At the r²SCAN level, Ru3Pd4 [C2/m] shows a density of 12.11 g cm⁻³, a mean nearest-neighbour distance of 2.629 Å, a unit cell dimension a of 8.658 Å, a unit-cell edge length b of 3.802 Å, a cell length c of 6.129 Å and an angle between the a and c axes of the conventional cell of 97.97 degrees.
According to r²SCAN, CsTl3K4S4 [Pm] has a density of 4.533 g cm⁻³, a mean nearest-neighbour distance of 2.973 Å, a unit cell dimension a of 7.531 Å, a unit-cell edge length b of 5.052 Å, a cell length c of 9.924 Å and an angle between the a and c axes of the conventional cell of 90.47 degrees.
According to HSE, Ag4Ga4Se7S [P1] has a density of 5.426 g cm⁻³, a mean nearest-neighbour distance of 2.441 Å, a unit cell dimension a of 6.750 Å, a unit-cell edge length b of 6.999 Å, a cell length c of 8.390 Å and a S–neighbour distance averaged over the 4 closest atoms of 2.438 Å.
At the HSE level, CsTlSe2 [I4/mcm] shows a density of 5.826 g cm⁻³, a mean nearest-neighbour distance of 2.934 Å, a unit cell dimension a of 8.766 Å, a cell length c of 7.348 Å and a Cs–neighbour distance averaged over the 10 closest atoms of 3.757 Å.
At the r²SCAN level, Y2Cu3AlGa [Cm] shows a density of 6.130 g cm⁻³, a mean nearest-neighbour distance of 2.601 Å, a unit cell dimension a of 10.42 Å, a unit-cell edge length b of 4.123 Å, a cell length c of 6.449 Å and an angle between the a and c axes of the conventional cell of 114.6 degrees.
According to r²SCAN, HfTe3Se [Ama2] has a density of 6.963 g cm⁻³, a mean nearest-neighbour distance of 2.804 Å, a unit cell dimension a of 7.248 Å, a unit-cell edge length b of 9.399 Å, a cell length c of 8.966 Å and a Te–neighbour distance averaged over the 3 closest atoms of 2.931 Å.
According to r²SCAN, Ti4Ir4SiGe3 [Pm] has a density of 11.09 g cm⁻³, a mean nearest-neighbour distance of 2.504 Å, a unit cell dimension a of 6.288 Å, a unit-cell edge length b of 3.917 Å, a cell length c of 7.331 Å and an angle between the a and c axes of the conventional cell of 90.04 degrees.
According to r²SCAN, Hg2SnGeAs2P2 [C2] has a density of 6.576 g cm⁻³, a mean nearest-neighbour distance of 2.455 Å, a unit cell dimension a of 8.366 Å, a unit-cell edge length b of 11.54 Å, a cell length c of 5.906 Å and an angle between the a and c axes of the conventional cell of 134.6 degrees.